crystal; space group; theory; Vzz(Co) [×10²¹ V/m²]; η of the EFG at Co
Ti2CoPt; P4/mmm; r²SCAN; 0.17; 0.00